{"formula": "Al substituting for Ti at the Σ3 (112)[1-10] symmetric tilt grain boundary in rock-salt TiN", "case": "one solute atom per 0.88 nm²", "xc": "RPBE", "remark": "not checked against measurements", "segregation energy at the most stable site, relative to a substitutional site in bulk TiN (negative = favorable segregation) [eV]": -0.09}